Calculated properties

With r2SCAN meta-GGA, we obtain for La₄In₅ (#193) a width of hyperbolic range of 0.00 eV and a mean interband ε2 from 800 to 2500 nm of 50.

Calculations on YCu2Sn2 (P21/m) with r2SCAN meta-GGA yield a width of hyperbolic range of 0.00 eV and a mean interband ε2 from 800 to 2500 nm of 30.

Calculations on Ni₂ZnAl₂ (#127) with r2SCAN meta-GGA yield a width of hyperbolic range of 0.00 eV and a mean interband ε2 from 800 to 2500 nm of 24.

Calculations on YRh₂Al₂ (#129) with r2SCAN meta-GGA yield a width of hyperbolic range of 0.00 eV and a mean interband ε2 from 800 to 2500 nm of 39.

With r2SCAN meta-GGA, we obtain for Mg₄NiAg₃ (#123) a width of hyperbolic range of 0.00 eV and a mean interband ε2 from 800 to 2500 nm of 20.

With r2SCAN meta-GGA, we obtain for Fe₃Co₄Ga (#123) a width of hyperbolic range of 0.00 eV and a mean interband ε2 from 800 to 2500 nm of 20.

Calculations on Pt2FeAl (Pmmn) with r2SCAN meta-GGA yield a width of hyperbolic range of 0.00 eV and a mean interband ε2 from 800 to 2500 nm of 39.

Calculations on Zr₃PtS (#63) with r2SCAN meta-GGA yield a width of hyperbolic range of 0.00 eV and a mean interband ε2 from 800 to 2500 nm of 37.